According to PBEsol, SnNb2Zr2Ge (Cmcm) has an atomic volume of 19.4 Å³/atom.
At the PET-OMAD-S (machine-learned potential) level, AlIn2As2Sb (Cm) shows an atomic volume of 28.2 Å³/atom.